* triclinic CaPb₂O₅ [P1̄, No. 2]: AM05 electron effective mass m* 0.31 mₑ